harmonic transition-state theory on optB88-vdW//rev-vdW-DF2 predicts that the reaction SiCl2I2* → SiClI2* + Cl* on Si-terminated PtSi(011) (axes b < a < c) (remark: the same calculation in rev-vdW-DF2 missed its lab check on barriers; further bonds break past the saddle) has a log₁₀ of the surface reaction probability per collision from the gas phase at 300 °C of -1.2.
harmonic transition-state theory on RPBE//rev-vdW-DF2 predicts that the reaction HCl* → Cl* + H* on Si-terminated C54-TiSi2(111) precovered with 7.3 Cl per nm² (1.36 nm² cell) (remark: the layer has a lower arrangement that the search missed; the surface itself rearranges; counts from the reactant's rearranged layer; the top may be too high, as its layer is in a higher form than the reactant's; may include a further rebuilding of the surface) has a log₁₀ of the reaction probability per gas-surface collision at 300 °C, without blocking by the layer of -5.9.